Calculated properties

## monoclinic HfO₂, Ta–Zr defect pair (Ta_Hf–Zr_Hf), charge -1, spin 1, about C1 symmetry, nucleus: Ta with 7 O at 2.10 to 2.26 Å, part of the defect and with the most spin
DD-PBE0 on HSE06 geometries results
remark: transition-metal guests' couplings missed their lab check; much of the isotropic part may be the PAW potential's error; the PAW potential made test molecules' isotropic parts too large; the orbital term is left out, and may be large; the isotropic part lacks core polarization
isotropic part a_iso of the ¹⁸¹Ta hyperfine tensor: -483 MHz